DFT results

YPt5As (space group P4/mmm), (001) surface / BEEF-vdW, on RPBE's structures / adsorption energy ΔE_H calculated with the BEEF-vdW functional -0.19 eV / adsorption energy ΔE_O calculated with the BEEF-vdW functional 1.62 eV / ΔE_H* − ΔE_O* from BEEF-vdW -1.82 eV